Calculated properties

Q: What does ωB97M-V/SMD//B3LYP-D4 give for the first transition state in the aqueous cleavage of the Ge-Ge bond of GeH2(GeH3)-GeH3 (a cluster model of germanium) by HF2⁻ (no further explicit waters, etchant at 1 mol/L, direct path with no adduct; at this point: Ge-F forms and Ge-Ge breaks)?
A: The Wiberg bond index of the Ge–Ge bond to the leaving group is 0.54, the charge of the central Ge in Knizia's intrinsic atomic orbital scheme is 0.52 e, the partial charge on the leaving germanium from intrinsic atomic orbital analysis is -0.16 e and the Wiberg bond order of the Ge–F bond being formed is 0.36.